Simulation summary

C3H12AlN in R3m, +3.6% biaxial strain in the (11-20) plane by v2-sregTM (remark: doubtful) => hole eff. mass (directional harmonic avg.) 3.399 m_e
Sr$_2$BiSbO$_6$ in R-3, rhombohedral, at 4 GPa by rSCAN => hole eff. mass (directional harmonic avg.) 1.034 m_e
ScSb$_5$Te$_9$ in P3m1, trigonal by r2SCAN+D3(BJ) => hole eff. mass (directional harmonic avg.) 0.149 m_e, Voigt–Reuss–Hill shear modulus 19.85 GPa, polycrystalline Young's modulus (Hill) 49.05 GPa, elastic modulus C$_{11}$ 75.14 GPa, elastic modulus C$_{12}$ 20.07 GPa
Sr$_2$AuAsO$_6$ in C2/m, monoclinic, -0.75% biaxial strain in the (010) plane by LMBJ (remark: doubtful) => hole eff. mass (directional harmonic avg.) 3.127 m_e
potassium aluminum telluride KAlTe$_2$ in P4$_2$/m, tetragonal, -3% biaxial strain in the (001) plane by mBJ => hole eff. mass (directional harmonic avg.) 1.062 m_e
CdInGaGeN$_4$ in I-4, tetragonal, -3% uniaxial strain along [100] by LAK => hole eff. mass (directional harmonic avg.) 0.354 m_e
strontium calcium nickel sulfide Sr$_3$Ca$_5$Ni$_2$S$_{12}$ in R32, rhombohedral, -2.4% biaxial strain in the (11-20) plane by vdW-DF3-opt2 (remark: doubtful: the gap is so narrow that the bands may be inverted) => hole eff. mass (directional harmonic avg.) 0.607 m_e
NaFeSb2O6 in R3 by DFT-PBEsol (remark: not the ground state; doubtful: it relaxed to a cell whose proportions differ from the given one's by over 8%) => hole eff. mass (directional harmonic avg.) 4.258 m_e, maximum spin magnetic moment on a single atom 3.932 μB
Sr$_{10}$N$_4$SeS$_3$ in P1, triclinic, -3% biaxial strain in the (010) plane by rev-vdW-DF2 => hole eff. mass (directional harmonic avg.) 1.598 m_e
BaPdS2 in Cmcm, -3% biaxial strain in the (001) plane by DFT-HSE06 (remark: doubtful) => hole eff. mass (directional harmonic avg.) 1.001 m_e
3R-AgAlO$_2$, +0.75% uniaxial strain along [11-20] by DFT-PBEsol (remark: doubtful) => hole eff. mass (directional harmonic avg.) 1.121 m_e
rubidium potassium lithium arsenide Rb$_3$K$_2$LiAs$_2$ in R-3m, rhombohedral by TASK (remark: doubtful) => hole eff. mass (directional harmonic avg.) 2.493 m_e
YZrSbO$_6$ in P312, trigonal by PBEsol+SOC (remark: doubtful) => hole eff. mass (directional harmonic avg.) 2.680 m_e
barium molybdenum tungsten oxide Ba$_6$MoWO$_{12}$ in R-3, rhombohedral, -2% biaxial strain in the (10-10) plane by DFT-PBEsol (remark: doubtful) => hole eff. mass (directional harmonic avg.) 3.470 m_e
magnesium cadmium tin oxide Mg$_2$CdSn$_3$O$_6$ in Cm, monoclinic, +6.75% shear strain between [100] and [010] by rev-vdW-DF2 => hole eff. mass (directional harmonic avg.) 0.883 m_e, elastic strain energy 1.715 meV/atom, shear stress τ 0.478 GPa
CsSnPBr$_6$ in P312, trigonal by TM (remark: doubtful) => hole eff. mass (directional harmonic avg.) 3.837 m_e
BaBiSe$_2$F in P4/nmm, tetragonal by DFT-HSE06 (remark: doubtful: two programs disagree under PBEsol) => hole eff. mass (directional harmonic avg.) 0.239 m_e
GaPO$_4$ in P6$_2$22, hexagonal by DFT-r2SCAN (remark: doubtful) => hole eff. mass (directional harmonic avg.) 3.382 m_e
C$_2$H$_9$N$_{11}$O$_8$ in C2/c, monoclinic, at 2 GPa by DFT (LDA) => hole eff. mass (directional harmonic avg.) 3.884 m_e
tin oxide SnO$_2$ in Fd-3m, cubic by DFT-PBEsol (remark: doubtful) => hole eff. mass (directional harmonic avg.) 3.388 m_e
intermetallic LiTiRhPb in F-43m, cubic by TASK => hole eff. mass (directional harmonic avg.) 0.684 m_e
C$_4$H$_{10}$Se in P1, triclinic by HSE06+D3(BJ) (remark: doubtful) => hole eff. mass (directional harmonic avg.) 4.634 m_e
anatase TiO$_2$, +2.25% shear strain between [001] and [110] by DFT-HSE06 (remark: doubtful) => hole eff. mass (directional harmonic avg.) 1.416 m_e; vs measured: unstrained TiO2 (anatase, I41/amd): hole mass = 0.8 m_e
barium strontium titanium oxide BaSrTi$_2$O$_6$ in P4/mmm, tetragonal by DFT-r2SCAN (remark: doubtful) => hole eff. mass (directional harmonic avg.) 1.175 m_e